1. beta-Ga<sub>2</sub>O<sub>3</sub> in C2/m, complex of Si substituting for Ga and an O interstitial, charge -1, at a 4-fold site of Ga, C1 symmetry: DFT-r2SCAN (remark: the structure may be metastable in r2SCAN) interatomic distance d_Si–O from the defect Si, averaged over 4 adjacent O atoms 1.719 Å, minimum O-Si bond distance at the defect site 1.696 Å, total spin magnetic moment 0 μB
2. amorphous mixed oxide of indium, gallium and zinc in the atomic proportions 3:1:1, In atom (bonded to 5 O; 3.89 Å from the defect) at an O vacancy (charge +2; the missing O was bonded to 2 In and 1 Ga; nearest metals Ga at 1.8 Å, In at 2.0 Å, In at 2.5 Å, In at 3.4 Å and Zn at 3.5 Å): DFT-r2SCAN (remark: not checked against measurements; a learned potential made the glass; includes a lasting rearrangement of the glass; without the cell's charged background, about 0.2 eV higher per unit of positive charge; with the core hole its sign may differ) In 1s BE shift (initial state only) vs. mean In BE of the defect-free film 0.38 eV, initial-state chemical shift of the In 1s XPS binding energy from the same atom's defect-free value 0.23 eV
3. regular Hf-O bond near the interface of orthorhombic Hf<sub>0.5</sub>Zr<sub>0.5</sub>O<sub>2</sub>(100) on amorphous SiO<sub>2</sub>, 0.2 Å into the orthorhombic Hf0.5Zr0.5O2 from interface 1, total charge 0, reaction: among the atoms of Hf-O + HF, a step that breaks Zr-O, Hf-O, Hf-O, Hf-O, Si-O and F-H and forms Zr-O, Hf-O, Hf-O, Si-F and O-H: r²SCAN+rVV10 (remark: one path at one site in one model; a more direct path may be much lower; an end point may not be fully relaxed; not checked against measurements) E<sub>a</sub>,fwd 1.49 eV
4. W in Im-3m, randomly placed Mg atoms on W sites, 3.0 per 100 lattice sites: LDA on PBEsol geometries density of states at the Fermi level 0.43 states/(eV atom)
5. clean (10-10) surface of GaN following HBr adsorption to a coverage of 4.1 molecules/nm², reaction HBr(g) → HBr(surface, split or whole), 0.99 nm² cell: RPBE//r²SCAN+rVV10 (remark: not checked against measurements) cumulative average reaction energy up to this coverage, starting from zero -2.63 eV, ΔE<sub>r</sub> averaged over the coverage interval starting at 3.0 nm⁻² and ending at this coverage -2.64 eV
6. amorphous In-Zn oxide (In:Zn = 1:2), O atom (bonded to 1 In and 3 Zn; 3.49 Å from the defect) at interstitial H (charge +1; as a hydroxyl; nearest metals Zn at 2.3 Å, Zn at 2.5 Å, Zn at 2.5 Å, In at 2.6 Å and Zn at 2.7 Å): DFT-r2SCAN (remark: not checked against measurements; a learned potential made the glass; without the cell's charged background, about 0.2 eV higher per unit of positive charge; with the core hole its sign may differ) O 1s BE shift (initial state only) vs. mean O BE of the defect-free film -0.05 eV, initial-state chemical shift of the O 1s XPS binding energy from the same atom's defect-free value -0.06 eV
7. alpha-quartz SiO<sub>2</sub>, complex of Zr substituting for Si and Cu at an interstitial site, charge 0, spin 1/2, about C1 symmetry, nucleus: Cu with 3 O at 2.13 to 2.44 Å and 1 Zr at 2.61 Å, part of the defect and with the most spin: DD-PBE0 on HSE06 geometries (remark: transition-metal guests' couplings missed their lab check; this charge is never the stable one; the orbital term is left out, and may be large) anisotropic part (A∥ − A<sub>iso</sub>)/2 of the ⁶³Cu hyperfine interaction 32.4 MHz
8. vacant As site near the boundary between HfO<sub>2</sub> and GaAs(110), 5.0 Å into the GaAs from interface 1, the upper (110) face of GaAs against HfO2, at a site bonded to 4 Ga: HISS (remark: one site in one model; the defect moves or rebonds away from this site; the same calculation in HSE06 missed its lab check) effective correlation energy U (negative for negative-U behavior), charge state -1 0.27 eV, effective correlation energy U (negative for negative-U behavior), charge state -2 -0.54 eV
9. polar Pca2_1 Hf<sub>0.5</sub>Zr<sub>0.5</sub>O<sub>2</sub>(001) slab between the (110) faces of two molybdenum electrodes shorted together, 8 cation planes thick, ordered alloy, bcc Mo strained to fit the film, abrupt single-domain model, polarization counted from cubic fluorite, with 1/2 O removed and 1/2 N added for each outermost cation at its top interface, at the top electrode: PBEsol on r²SCAN+rVV10 geometries (remark: the same calculation in r2SCAN+rVV10 missed its lab check; includes any change in the interface's bonding) change in electron Schottky barrier height on polarization reversal (P away from minus toward the electrode) 0.01 eV
10. hydroxylated monoclinic-phase HfO<sub>2</sub> (-111), OH site density 2.3 per nm² terminal plus 2.3 per nm² bridging, reaction O-H* + W(NtBu)2(NMe2)2 → O-W(NtBu)2(NMe2)* + HNMe2 (first ligand exchange), 1.31 nm² cell: HSE06-D3(BJ)//r²SCAN+rVV10 (remark: not checked against measurements) energy of adsorption before reaction, with negative values for bound states -2.01 eV, reaction energy ΔE, separated reactants → separated products -1.09 eV, reaction energy ΔE, separated reactants → separated products, at the most favorable site found -2.87 eV, pre-desorption reaction energy, from separated reactants to adsorbed products -1.85 eV, desorption energy of the gaseous product 0.76 eV
11. bilayer GaSe-type Ga<sub>2</sub>SeTe, AbbA BaaB stacking, top layer flipped relative to the bottom one so that Te faces Te, top layer Te-Ga-Ga-Se from the bottom, sites lettered from the bottom, anions in capitals: r²SCAN+rVV10 (remark: not checked against measurements) VBM relative to the vacuum level above (at 0.19 of the way from Γ to K) -5.645 eV, projected weight of the highest-energy valence band state on layer 1 from the bottom 50 %, projected weight of the highest-energy valence band state on layer 2 from the bottom 50 %, Γ-point CB edge position vs. top vacuum level -4.123 eV, contribution of layer 1 from the bottom to the conduction band minimum 50 %, contribution of layer 2 from the bottom to the conduction band minimum 50 %
12. decomposition of adsorbed CCO to adsorbed CO and adsorbed atomic carbon on the Rh(100) surface: harmonic transition-state theory on RPBE//rev-vdW-DF2 log10(k<sub>f</sub>/s⁻¹) at 200 °C 8.0, log10(k<sub>f</sub>/s⁻¹) at 300 °C 8.8, log10(k<sub>f</sub>/s⁻¹) at 400 °C 9.4, log10 of the backward rate constant in site⁻¹ s⁻¹ at 300 °C and unit coverages -0.1
13. ZrB<sub>2</sub> in P6/mmm, Ag diffusion via vacancies, on Zr's site, paired with a vacancy of Zr: optB86b-vdW on r²SCAN geometries (remark: the same calculation in r2SCAN missed its lab check; may not be converged with the cell's size) activation energy of diffusion at a fixed vacancy concentration 4.62 eV
14. Cl diffusion along the coincidence interface of Ir(111) with bcc Ta(110), matched at 6:5 surface cells, rotated by 19.5°, Ta strained by 0.8% and -1.3%: DFT-r2SCAN (remark: this method missed its lab check; an idealized interface; metastable, as the host can rebuild around the defect) activation energy for diffusion along [-101] (including any defect formation energy) 2.87 eV, activation energy for diffusion along [1-21] (including any defect formation energy) 3.15 eV, activation energy in the easiest direction minus the bulk value -0.32 eV, ΔQ + E<sub>seg</sub> for the direction of lowest activation energy, with ΔQ = Q<sub>gb</sub> − Q<sub>bulk</sub> -2.06 eV
15. gas-phase dissociation InH3(AsH3)⁻ (rearranged) → InH2(AsH3) + H⁻: ωB97M-V//ωB97X-D3(BJ) (remark: not checked against measurements) energy change on dissociation at 0 K 2.93 eV
16. wurtzite AlN, complex of Zr substituting for Al and an Al monovacancy, charge -2, atom: Zr with 5 N at 1.93 to 2.48 Å, part of the defect: r²SCAN ΔSCF (remark: such values missed their lab check, which had only other elements) Zr 3d core-level shift with respect to Zr_Al in the +1 charge state -1.81 eV, initial-state Zr 3d binding-energy shift with respect to the Zr_Al defect with charge +1 -1.74 eV, core-hole screening contribution to the Zr 3d binding-energy shift with respect to substitutional Zr_Al with charge +1 -0.07 eV